First-principles data

At the r²SCAN+U level, orthorhombic Sr2NiIrO6 (Pmn2_1, no. 31) (remark: the crystal is unstable) shows an energy to give off O2 of 2.57 eV per molecule. At the r²SCAN+U level, triclinic Ba8Co5Ge7O28 (P1, no. 1) (remark: the crystal is unstable) shows an energy to give off O2 of -3.27 eV per molecule. According to r²SCAN+U, Zn2Ni3O8 (C2/m) (remark: the crystal is unstable) has an energy to give off O2 of -1.41 eV per molecule. At the r2SCAN level, KPtO3 (Pn-3) shows an energy to give off O2 of 0.06 eV per molecule and a mass that the first step gives off as O2 of 2.3 %. According to r2SCAN, cubic LiBa2IrO6 (Fm-3m, no. 225) has an energy to give off O2 of 2.33 eV per molecule and a mass that the first step gives off as O2 of 2.3 %. According to r²SCAN+U, tetragonal BaLaCuTiO6 (P4/mmm, no. 123) (remark: the crystal is unstable) has an energy to give off O2 of 0.89 eV per molecule. According to r²SCAN+U, monoclinic Cu2Ti3Ta2O13 (C2/c, no. 15) (remark: the crystal is unstable) has an energy to give off O2 of 2.82 eV per molecule. According to r²SCAN+rVV10, MnSn5O12 (Pmmm) (remark: the crystal is unstable) has an energy to give off O2 of -0.63 eV per molecule. According to r2SCAN, Ag2BiNbO6 (R3) (remark: the crystal is unstable) has an energy to give off O2 of -2.00 eV per molecule. At the r²SCAN+U level, tetragonal FeGa(AsO4)2 (I-4, no. 82) (species: O2) shows an energy to give off O2 of 3.12 eV per molecule and a mass that the first step gives off as O2 of 2.4 %. At the r²SCAN+U level, tetragonal Sr2FeTiO6 (P4/mmm, no. 123) (remark: the crystal is unstable) shows an energy to give off O2 of 0.82 eV per molecule. At the r²SCAN+U level, WAs2O7 (P1) (remark: the crystal is unstable) shows an energy to give off O2 of 0.83 eV per molecule.